Computed values

scalar-relativistic LDA run on an isolated pair of neutral Zn and Ba atoms, lowest electronic state found, relative to the separate atoms (remark: not checked against measurements) finished: E_int at R = 0.3 Å = 9880.8 eV, E_int at R = 0.35 Å = 6662.4 eV, E_int at R = 0.4 Å = 4658.3 eV, E_int at R = 0.45 Å = 3267.5 eV, E_int at R = 0.5 Å = 2345.4 eV, E_int at R = 0.6 Å = 1304.6 eV